DFT results

ordered Hf0.5Zr2.5C2 in No. 12
functional: r2SCAN
mean atomic volume: 15.5 Å³/atom